r²SCAN run on MnCuScGe2 [I-4m2] finished: transverse sound velocity vt of the polycrystalline aggregate = 2.648 km/s, elastic-constant Debye temperature TD = 347.8 K
HSE run on YNiB2 [Amm2] finished: transverse sound velocity vt of the polycrystalline aggregate = 3.514 km/s, elastic-constant Debye temperature TD = 489.6 K